First-principles data

compound	case	theory	remark	E_rel with respect to the lowest minimum located for this film [meV per cation]
substrate-free ZrO2 film 6 cation layers thick, cut parallel to the (110) plane of the tetragonal P42/nmc crystal	top and bottom surfaces each with 1 additional O bonded as peroxide per 26 Å² in-plane cell, indices in the 3.6 × 3.6 × 5.2 Å basis	r2SCAN+rVV10	not checked against measurements; it may have no barrier to the lower form; only metastable	117